Compound	Case	Theory	Remark	Average bulk-referenced IP of the two surfaces [eV]
free-standing HfO<sub>2</sub> slab (parent phase: monoclinic P21/c, orientation: (010), cation layers: 6)	O-to-N exchange at 3:2, 1× per face per 26 Å² cell	r²SCAN+rVV10	the same calculation in HSE06 missed its lab check; the k-mesh can miss a band edge	8.27